DFT results

Calculations on a substitutional Cr impurity at the Ti site in anatase titanium(IV) oxide (charge +2, spin 1, about Cs symmetry, nucleus: O with 2 Ti at 1.92 to 1.94 Å and 1 Cr at 2.06 Å, 2.06 Å from the atom with the most spin) with r²SCAN on HSE06 geometries (remark: a lower, rearranged state exists; the ground state is unsure; in a test radical the isotropic part was over 25% off the all-electron value) yield an isotropic ¹⁷O hyperfine constant A_iso of -1.28 MHz and an anisotropic ¹⁷O hyperfine coupling constant b (A∥ = a + 2b) of -3.16 MHz.
Calculations on an In atom (neighbours O at 2.15, 2.18, 2.20, 2.21, 2.38 and 2.40 Å; nearest metal Ga at 3.11 Å; 4.97 Å from the defect) at an O vacancy with one H 2.6 Å away (charge 0; as H on metal; the missing O was bonded to 2 In and 1 Ga; the metals nearest to the vacant site are Ga at 1.9 Å, In at 2.3 Å, In at 2.3 Å, Ga at 3.0 Å and In at 3.4 Å) in In-Ga-O in the amorphous phase (In:Ga at. ratio 3:1) with HSE06 on r²SCAN geometries (remark: a learned potential made the glass; this form is never the stable one in HSE06) yield a s-like net spin within the atom's PAW radius of 0.001 electrons, a p-projected spin density integrated over the atomic PAW sphere of 0.000 electrons and a l = 2 spin population in the atom's PAW augmentation sphere of 0.000 electrons.
With DFT-LDA, we obtain for a bilayer of GaSe-type Ga2SeTe (Te-Ga-Ga-Se from the bottom) on ZrSe2 in AbC CaaC stacking (registry given bottom first, anions in caps, strained to a shared lattice constant a) (remark: not checked against measurements; rough, as the gap is nearly or fully closed) an energy relative to AbC AbbA stacking of 88.98 meV per unit cell, a vertical distance between the nearest atomic planes of adjacent layers of 3.734 Å and a change in electrostatic potential from the bottom vacuum to the top vacuum of 193.0 mV.
With LAK on r²SCAN geometries, we obtain for an O atom (bonded to 2 Ga and 1 Zn; 3.29 Å from the defect) at an O vacancy holding one H (charge +1; as H on metal; the missing O was bonded to 3 In and 1 Ga; nearest metals In at 2.3 Å, In at 2.4 Å, Ga at 2.4 Å, In at 2.5 Å and Ga at 2.8 Å) in amorphous In-Ga-Zn oxide (In:Ga:Zn = 2:3:1) (remark: such values missed their lab check; a learned potential made the glass) a C_Q (e²qQ/h) of ¹⁷O of 5.24 MHz.
With DD-PBE0 on HSE06 geometries, we obtain for a substitutional Os impurity at the Ga site in indium gallium zinc oxide (P2/m, #10) (Ga and Zn ordered in rows, charge 0, spin 3/2, about Cs symmetry, nucleus: Zn with 4 O at 1.96 to 2.01 Å, 3.54 Å from the atom with the most spin, mean of 2 alike) (remark: the sign means little, as η is near 1) a ⁶⁷Zn electric quadrupole coupling e²qQ/h of 6.47 MHz.
Calculations on an adlayer of dmap on Al/Cu-terminated θ-CuAl2(101) (1.41 nm² cell, dmap: 1-dimethylamino-2-propoxide) with rev-vdW-DF2 (remark: the surface itself rearranges; at best metastable in rev-vdW-DF2; lies above a mixture of thinner and denser layers in rev-vdW-DF2) yield a work function for an areal density of 2.8 adsorbates per nm² of 2.49 eV and a q_Bader per adsorbate (average, 2.8 nm⁻²) of -0.96 e.
With r2SCAN meta-GGA, we obtain for niobium(III) nitride (Fm-3m, #225) (uniaxial tension along [100] superimposed on a constant hydrostatic tensile stress of 2 GPa, other stress components relaxed, stress and strain relative to the hydrostatic state) (remark: in r2SCAN the structure is unstable, or nearly so, even before it's strained) a transverse strain along [010] at 1% tensile strain of -0.2 %, a transverse strain along [010] at 2.5% tensile strain of -0.4 %, a transverse strain along [010] at 5% tensile strain of -0.9 %, a transverse strain along [010] at 7.5% tensile strain of -1.3 %, a transverse strain along [010] at 10% tensile strain of -1.7 % and a transverse strain along [010] at 12.5% tensile strain of -2.1 %.
With r²SCAN+rVV10, we obtain for diamond(100)-(2×1), with one H on each dimer atom, after replacing 15.8 H per nm² by Br (1.01 nm² surface cell) (remark: a rebuilt layer, which a real surface needn't reach) a mean net atomic charge (Bader) before modification, surface C that gains 1 added Br neighbors of 0.01 e, a mean net atomic charge (Bader) after modification, surface C with 1 added Br neighbours of -0.03 e, an initial mean bond distance to back-bonded C neighbors, intact bonds, for surface C that takes up 1 added Br of 1.561 Å and a mean interatomic distance along intact C–C back bonds in the modified surface, for surface C binding 1 added Br of 1.503 Å.